Calculated properties

Crystal	Space group	Theory	Remark	Highest optical phonon frequency at Γ [cm^-1]
SrMoPO2	P4/mmm	PET-OMAD-S (machine-learned potential)	without LO-TO splitting	468
YGa4	P21/m	PET-OMat-S (machine-learned potential)	without LO-TO splitting	268